Formula, Case, Theory, Remark, Quadrupole coupling C_Q of ¹¹⁵In [MHz]
amorphous InGaZnO4 of low density (4.75 g/cm³), "In atom (bonded to 4 O; 3.39 Å from the defect) at interstitial H (charge -1; as H on metal; nearest metals Zn at 1.7 Å, In at 1.8 Å, Zn at 2.9 Å, In at 3.2 Å and Ga at 3.3 Å)", LAK on r2SCAN geometries, "such values missed their lab check, which had only other elements; a learned potential made the glass; usually not the lowest form at this charge; the sign means little, as η is near 1", 217
In2O3 in the amorphous phase, "In atom (bonded to 5 O; 3.58 Å from the defect) at an O vacancy holding two H (charge +2; as one H on metal and a hydroxyl; the missing O was bonded to 4 In; nearest metals In at 2.1 Å, In at 2.5 Å, In at 2.8 Å, In at 2.9 Å and In at 3.5 Å)", HSE06 on r2SCAN geometries, "such values missed their lab check, which had only other elements; a learned potential made the glass; the sign means little, as η is near 1", 173